Within DFT-r2SCAN, the barium lanthanum titanium oxide BaLa$_4$Ti$_4$O$_{15}$ [P3c1] is found to have a formation energy of -3.60 eV per atom.